Simulation summary

crystal & space group & system & method & result \\
\hline
Ti$_{3}$C$_{2}$ & P$\bar{3}$m1 & on the lattice of Zr3C2 & r²SCAN & mean distance to the nearest neighbour 2.190 Å; mean distance from the Ti site to its first shell of neighbours 2.251 Å \\
RhAg & P$\bar{3}$m1 & on the lattice of RhPd & r²SCAN & mean distance to the nearest neighbour 2.649 Å; mean distance from the Ag site to its 12 nearest neighbours 2.759 Å \\
Ti2ZrNi4Sb4 & I-42m & +3% shear strain between [100] and [001] & HSE06 & mean distance to the nearest neighbour 2.506 Å; shortest distance from Zr to its first shell of neighbours 2.537 Å; longest distance from Zr to its first shell of neighbours 2.570 Å \\
In$_{3}$Al$_{4}$P$_{7}$ & R3m & on the lattice of In3Al4As7 & HSE06 & mean distance to the nearest neighbour 2.486 Å; mean distance from the P site to its 4 nearest neighbours 2.540 Å \\